Calculated properties

ZrTa2WC4, (11-20) film, about 8 Å thick, with V for the outermost Ta
functional: DFT-PBEsol
work function: 4.04 eV

(0 1 0)-oriented F₅Rb₂Ti surface (space group No. 71), 12.6 Å thin film
functional: r2SCAN+D3(BJ)
work function: 2.41 eV

(1 0 0)-oriented CaIn₇Ir₂ surface (space group No. 139), 9.1 Å thin film
functional: DFT (r2SCAN)
work function: 4.08 eV

(1 0 0)-oriented Ga₂Ir₂La surface (space group No. 129), 8.5 Å thin film
functional: DFT-PBEsol
work function: 4.01 eV

(3 1 1)-oriented cubic AlPt₃ surface, 5.8 Å thin film
functional: hybrid DFT (HSE06)
remark: doubtful: the cells may differ in a second way, such as a distortion that only some of them made, so their differences needn't come from the stated change
work function: 5.16 eV

(1 0 0)-oriented Au₂BiSn surface (space group No. 59), 11.0 Å thin film
functional: vdW-DF3-opt1
work function: 4.54 eV

(101̄0)-oriented CoCu₄Pt surface (space group No. 164), 9.0 Å thin film
functional: HSE12s
work function: 4.53 eV

Ag₄Zr, thin (001)-oriented layer, t_film ≈ 14 Å, surface ∥ parent {110}_cubic, outermost Ag → Cu
functional: DFT (r2SCAN)
work function: 3.68 eV

MoNi₂Zn, thin (110)-oriented layer, thickness of about 7 Å, with substitution of the outermost Mo by Ti
functional: HISS
work function: 4.06 eV

(1 0 1)-oriented Al₃Ru₂ surface (space group No. 139), 12.0 Å thin film
functional: DFT (r2SCAN)
work function: 3.91 eV

(1 0 0)-oriented Pt₇Sn₃ surface (space group No. 12), 15.2 Å thin film
functional: DFT (r2SCAN)
work function: 4.52 eV

TaAl (space group I41/amd), (101) surface, 10.7 Å film
functional: HSE03
work function: 4.30 eV

(1 0 0)-oriented AgCu₆ surface (space group No. 71), 6.6 Å thin film
functional: HISS
work function: 4.19 eV

(1 0 1)-oriented AgAuIn₄ surface (space group No. 123), 7.6 Å thin film
functional: r2SCAN+SOC
work function: 4.03 eV

(101̄0)-oriented BaCu₂Si surface (space group No. 194), 7.2 Å thin film
functional: MGGAC
work function: 2.57 eV

(0 0 1)-oriented LaLiSn₂ surface (space group No. 63), 11.3 Å thin film
functional: DFT (r2SCAN)
work function: 3.76 eV

(1 0 0)-oriented AlCo₂Ni surface (space group No. 119), 9.1 Å thin film
functional: mBEEF
work function: 4.55 eV

KTe₂Zr, thin (112̄0)-oriented layer, thickness ≈ 8 Å, indices referred to the ordered cell
functional: DFT (r2SCAN)
work function: 3.33 eV

(1 0 0)-oriented Cu₃Pt surface (space group No. 139), 7.4 Å thin film
functional: DFT (r2SCAN)
work function: 4.84 eV

B19 VPt (space group Pmma), (001) surface, 9.5 Å film
functional: r2SCAN+SOC
work function: 5.09 eV

(1 0 0)-oriented C₂Hf₄N₃Zr surface (space group No. 12), 14.0 Å thin film
functional: DFT (r2SCAN)
work function: 3.74 eV

As₂Mg₂Y, thin (112̄0)-oriented layer, thickness: approx. 11 Å, indexing: ordered cell, substitution: In for outermost Mg
functional: BLYP
work function: 3.21 eV

(1 0 0)-oriented Ca₃Ir₄Sn₄ surface (space group No. 217), 8.0 Å thin film
functional: DFT (r2SCAN)
work function: 4.35 eV

CaPdCuGa2 (space group I-4m2), (100) surface, 6.4 Å film
functional: hybrid DFT (HSE06)
work function: 3.74 eV